Computed values

Q: What does hybrid DFT (HSE06) give for K2 O6 Sn1 Te1 [R3, #146]?
A: The calculated widest band gap in the vicinity of the Fermi level is 4.440 eV and the calculated occupied-unoccupied gap is 4.440 eV.

Task: estimate the r2SCAN+rVV10 result for the (0001) Ir2 Sn2 Zn1 surface [P-3m1, #164] (film thickness 11.0 Å).
Answer: calculated band gap E_g 0.00 eV